{"formula": "bilayer with WTeS on top of WSe2", "xc": "r2SCAN+rVV10 with HSE06 band edges", "conduction-band offset (WTeS minus WSe2) [eV]": -0.839}
{"formula": "P63mc ZnO(11-20) on I-42m Ag2ZnSnS4(001)", "xc": "r2SCAN+rVV10 with HSE06 band edges", "valence-band offset (ZnO minus Ag2ZnSnS4) [eV]": -0.809, "conduction-band offset (ZnO minus Ag2ZnSnS4) [eV]": 0.387}